First-principles data

Calculations on SrBiIn₂O₆ in R3 with r²SCAN yield a shear elastic modulus of 50.1 GPa, a Young's modulus of elasticity of 133 GPa, a Poisson's ratio ν of 0.33, a mass per unit volume of 7.24 g/cm^3, a bulk modulus B of 122 GPa and a universal anisotropy index A^U of 0.25.